First-principles data

| compound | space group | case | method | remark | result |
|---|---|---|---|---|---|
| AgCu2Al3O6 | No. 12 | biaxial ε∥ = -1%, (001) plane | DFT (PBEsol) | - | longest Al–neighbour distance in the first coordination sphere 1.956 Å; strain perpendicular to the (001) plane 1.121 % |
| Ca3Al2N4 | C2/c | -2% uniaxial strain along [001] | DFT (PBE) | - | longest Al–neighbour distance in the first coordination sphere 1.986 Å; average lateral strain 0.516 % |
| RhCu2Al6 | No. 12 | +1% [100] uniaxial strain | DFT (PBE) | - | longest Al–neighbour distance in the first coordination sphere 3.055 Å; average lateral strain -0.291 % |
| TiMoAl4 | No. 38 | biaxial ε∥ = -1%, (010) plane | DFT (PBEsol) | - | longest Al–neighbour distance in the first coordination sphere 2.852 Å; strain perpendicular to the (010) plane 1.141 % |
| InGa3Al2N6 | No. 6 | -1% [010] uniaxial strain | DFT (r2SCAN) | - | longest Al–neighbour distance in the first coordination sphere 1.928 Å; average lateral strain 0.247 % |
| Ga3AlN4 | No. 8 | biaxial ε∥ = +1%, (001) plane | DFT (PBE) | - | longest Al–neighbour distance in the first coordination sphere 1.931 Å; strain perpendicular to the (001) plane -0.699 % |
| Cu3Al | No. 123 | -4.5% uniaxial deformation along [001], cell otherwise fixed | DFT (PBE) | doubtful | longest Al–neighbour distance in the first coordination sphere 2.597 Å |
| InAl3AsBi3 | No. 8 | biaxial ε∥ = +1.2%, (001) plane | DFT (r2SCAN) | - | longest Al–neighbour distance in the first coordination sphere 2.823 Å; strain perpendicular to the (001) plane -0.994 % |
| Ga4Al2P5As | No. 8 | biaxial ε∥ = +2%, (001) plane | DFT (PBEsol) | - | longest Al–neighbour distance in the first coordination sphere 2.446 Å; strain perpendicular to the (001) plane -1.526 % |
| Ga2Al2N3As | No. 8 | biaxial ε∥ = +1%, (010) plane | DFT-LDA | - | longest Al–neighbour distance in the first coordination sphere 2.115 Å; strain perpendicular to the (010) plane -0.831 % |
| Au2GaAl3 | No. 47 | - | DFT (PBE) | - | longest Al–neighbour distance in the first coordination sphere 2.817 Å |